Compound, System, Functional, Remark, Result
chlorine–vanadium neutral-atom pair in isolation, "b = 0 trajectory on the lowest electronic state found, as a function of relative translational energy", scalar-relativistic r²SCAN, not checked against measurements, distance of closest approach at 1000 eV 0.4684 Å; distance of closest approach at 3000 eV 0.3079 Å
strontium–silver neutral-atom pair in isolation, "b = 0 trajectory on the lowest electronic state found, as a function of relative translational energy", scalar-relativistic MP2, not checked against measurements, distance of closest approach at 1 eV 2.140 Å; distance of closest approach at 3 eV 1.970 Å; distance of closest approach at 10 eV 1.705 Å; distance of closest approach at 30 eV 1.442 Å; distance of closest approach at 100 eV 1.155 Å; distance of closest approach at 300 eV 0.918 Å
silicon–lead neutral-atom pair in isolation, "b = 0 trajectory on the lowest electronic state found, as a function of relative translational energy", scalar-relativistic ωB97M-V, not checked against measurements, distance of closest approach at 300 eV 0.835 Å; distance of closest approach at 1000 eV 0.592 Å; distance of closest approach at 3000 eV 0.4114 Å
an isolated pair of neutral Pd and Pt atoms, "lowest electronic state found, head-on collision, by centre-of-mass energy", scalar-relativistic ωB97M-V, not checked against measurements, distance of closest approach at 300 eV 0.974 Å; distance of closest approach at 1000 eV 0.740 Å; distance of closest approach at 3000 eV 0.545 Å
calcium–indium neutral-atom pair in isolation, "b = 0 trajectory on the lowest electronic state found, as a function of relative translational energy", scalar-relativistic MP2, not checked against measurements, distance of closest approach at 1 eV 2.412 Å; distance of closest approach at 3 eV 2.123 Å; distance of closest approach at 10 eV 1.769 Å; distance of closest approach at 30 eV 1.442 Å; distance of closest approach at 100 eV 1.109 Å; distance of closest approach at 300 eV 0.836 Å
an isolated pair of neutral Ca and Sr atoms, "lowest electronic state found, head-on collision, by centre-of-mass energy", scalar-relativistic LDA, not checked against measurements, distance of closest approach at 1000 eV 0.554 Å; distance of closest approach at 3000 eV 0.3811 Å
tellurium–platinum neutral-atom pair in isolation, "b = 0 trajectory on the lowest electronic state found, as a function of relative translational energy", scalar-relativistic Hartree-Fock, not checked against measurements, distance of closest approach at 300 eV 1.024 Å; distance of closest approach at 1000 eV 0.767 Å; distance of closest approach at 3000 eV 0.564 Å
argon–osmium neutral-atom pair in isolation, "b = 0 trajectory on the lowest electronic state found, as a function of relative translational energy", scalar-relativistic LDA, "not checked against measurements; lacks spin-orbit coupling, which matters here", distance of closest approach at 1 eV 2.033 Å; distance of closest approach at 3 eV 1.822 Å; distance of closest approach at 10 eV 1.580 Å; distance of closest approach at 30 eV 1.334 Å; distance of closest approach at 100 eV 1.066 Å
rhodium–tantalum neutral-atom pair in isolation, "b = 0 trajectory on the lowest electronic state found, as a function of relative translational energy", scalar-relativistic CCSD(T), "not checked against measurements; lacks spin-orbit coupling, which matters here; less sure, as one determinant describes the pair poorly", distance of closest approach at 100 eV 1.152 Å
an isolated pair of neutral Cl and Sb atoms, "lowest electronic state found, head-on collision, by centre-of-mass energy", scalar-relativistic PBE0, not checked against measurements, distance of closest approach at 1000 eV 0.586 Å; distance of closest approach at 3000 eV 0.3946 Å
lithium–palladium neutral-atom pair in isolation, "b = 0 trajectory on the lowest electronic state found, as a function of relative translational energy", scalar-relativistic MP2, not checked against measurements, distance of closest approach at 1000 eV 0.3231 Å; distance of closest approach at 3000 eV 0.1903 Å
nitrogen–tungsten neutral-atom pair in isolation, "b = 0 trajectory on the lowest electronic state found, as a function of relative translational energy", scalar-relativistic LDA, "not checked against measurements; lacks spin-orbit coupling, which matters here", distance of closest approach at 1 eV 1.263 Å; distance of closest approach at 3 eV 1.235 Å; distance of closest approach at 10 eV 1.160 Å; distance of closest approach at 30 eV 1.033 Å; distance of closest approach at 100 eV 0.845 Å
beryllium–copper neutral-atom pair in isolation, "b = 0 trajectory on the lowest electronic state found, as a function of relative translational energy", scalar-relativistic MP2, not checked against measurements, distance of closest approach at 1000 eV 0.2947 Å; distance of closest approach at 3000 eV 0.1792 Å
argon–copper neutral-atom pair in isolation, "b = 0 trajectory on the lowest electronic state found, as a function of relative translational energy", scalar-relativistic LDA, not checked against measurements, distance of closest approach at 1 eV 1.822 Å; distance of closest approach at 3 eV 1.639 Å; distance of closest approach at 10 eV 1.411 Å; distance of closest approach at 30 eV 1.182 Å; distance of closest approach at 100 eV 0.913 Å; distance of closest approach at 300 eV 0.698 Å
manganese–gallium neutral-atom pair in isolation, "b = 0 trajectory on the lowest electronic state found, as a function of relative translational energy", scalar-relativistic r²SCAN, not checked against measurements, distance of closest approach at 1000 eV 0.532 Å; distance of closest approach at 3000 eV 0.3777 Å
gallium–ruthenium neutral-atom pair in isolation, "b = 0 trajectory on the lowest electronic state found, as a function of relative translational energy", scalar-relativistic PBE0, not checked against measurements, distance of closest approach at 1000 eV 0.615 Å; distance of closest approach at 3000 eV 0.4432 Å
palladium–tin neutral-atom pair in isolation, "b = 0 trajectory on the lowest electronic state found, as a function of relative translational energy", scalar-relativistic LDA, not checked against measurements, distance of closest approach at 1000 eV 0.710 Å; distance of closest approach at 3000 eV 0.514 Å
rhenium–gold neutral-atom pair in isolation, "b = 0 trajectory on the lowest electronic state found, as a function of relative translational energy", scalar-relativistic MP2, "not checked against measurements; lacks spin-orbit coupling, which matters here; less sure, as one determinant describes the pair poorly", distance of closest approach at 3 eV 1.937 Å; distance of closest approach at 10 eV 1.752 Å
calcium–molybdenum neutral-atom pair in isolation, "b = 0 trajectory on the lowest electronic state found, as a function of relative translational energy", scalar-relativistic LDA, not checked against measurements, distance of closest approach at 1000 eV 0.569 Å; distance of closest approach at 3000 eV 0.3901 Å
an isolated pair of neutral Se and Cs atoms, "lowest electronic state found, head-on collision, by centre-of-mass energy", scalar-relativistic PBE0, not checked against measurements, distance of closest approach at 1 eV 2.151 Å; distance of closest approach at 3 eV 2.033 Å; distance of closest approach at 10 eV 1.805 Å; distance of closest approach at 30 eV 1.534 Å; distance of closest approach at 100 eV 1.219 Å; distance of closest approach at 300 eV 0.936 Å
yttrium–barium neutral-atom pair in isolation, "b = 0 trajectory on the lowest electronic state found, as a function of relative translational energy", scalar-relativistic Hartree-Fock, not checked against measurements, distance of closest approach at 1000 eV 0.710 Å; distance of closest approach at 3000 eV 0.504 Å
an isolated pair of neutral Co and Pb atoms, "lowest electronic state found, head-on collision, by centre-of-mass energy", scalar-relativistic CCSD(T), "not checked against measurements; lacks spin-orbit coupling, which matters here", distance of closest approach at 30 eV 1.419 Å; distance of closest approach at 100 eV 1.148 Å
lithium–tungsten neutral-atom pair in isolation, "b = 0 trajectory on the lowest electronic state found, as a function of relative translational energy", scalar-relativistic PBE0, not checked against measurements, distance of closest approach at 300 eV 0.533 Å; distance of closest approach at 1000 eV 0.3486 Å; distance of closest approach at 3000 eV 0.219 Å
rhodium–platinum neutral-atom pair in isolation, "b = 0 trajectory on the lowest electronic state found, as a function of relative translational energy", scalar-relativistic MP2, "not checked against measurements; lacks spin-orbit coupling, which matters here", distance of closest approach at 1 eV 1.800 Å; distance of closest approach at 3 eV 1.734 Å; distance of closest approach at 10 eV 1.609 Å; distance of closest approach at 30 eV 1.431 Å; distance of closest approach at 100 eV 1.192 Å
antimony–lanthanum neutral-atom pair in isolation, "b = 0 trajectory on the lowest electronic state found, as a function of relative translational energy", scalar-relativistic LDA, not checked against measurements, distance of closest approach at 1000 eV 0.741 Å; distance of closest approach at 3000 eV 0.534 Å
rubidium–yttrium neutral-atom pair in isolation, "b = 0 trajectory on the lowest electronic state found, as a function of relative translational energy", scalar-relativistic MP2, not checked against measurements, distance of closest approach at 1 eV 2.788 Å; distance of closest approach at 3 eV 2.290 Å; distance of closest approach at 10 eV 1.872 Å; distance of closest approach at 30 eV 1.538 Å; distance of closest approach at 100 eV 1.194 Å; distance of closest approach at 300 eV 0.903 Å
nickel–hafnium neutral-atom pair in isolation, "b = 0 trajectory on the lowest electronic state found, as a function of relative translational energy", scalar-relativistic r²SCAN, not checked against measurements, distance of closest approach at 300 eV 0.844 Å; distance of closest approach at 1000 eV 0.641 Å; distance of closest approach at 3000 eV 0.467 Å
calcium–gallium neutral-atom pair in isolation, "b = 0 trajectory on the lowest electronic state found, as a function of relative translational energy", scalar-relativistic ωB97M-V, not checked against measurements, distance of closest approach at 1000 eV 0.521 Å; distance of closest approach at 3000 eV 0.3528 Å
molybdenum–lead neutral-atom pair in isolation, "b = 0 trajectory on the lowest electronic state found, as a function of relative translational energy", scalar-relativistic LDA, not checked against measurements, distance of closest approach at 300 eV 0.991 Å; distance of closest approach at 1000 eV 0.744 Å; distance of closest approach at 3000 eV 0.543 Å
molybdenum–ruthenium neutral-atom pair in isolation, "b = 0 trajectory on the lowest electronic state found, as a function of relative translational energy", scalar-relativistic PBE0, not checked against measurements, distance of closest approach at 1000 eV 0.679 Å; distance of closest approach at 3000 eV 0.4811 Å
titanium–osmium neutral-atom pair in isolation, "b = 0 trajectory on the lowest electronic state found, as a function of relative translational energy", scalar-relativistic LDA, "not checked against measurements; lacks spin-orbit coupling, which matters here", distance of closest approach at 1 eV 1.453 Å; distance of closest approach at 3 eV 1.426 Å; distance of closest approach at 10 eV 1.353 Å; distance of closest approach at 30 eV 1.229 Å; distance of closest approach at 100 eV 1.036 Å
an isolated pair of neutral F atoms, "lowest electronic state found, head-on collision, by centre-of-mass energy", scalar-relativistic PBE0, not checked against measurements, distance of closest approach at 1000 eV 0.2802 Å; distance of closest approach at 3000 eV 0.1561 Å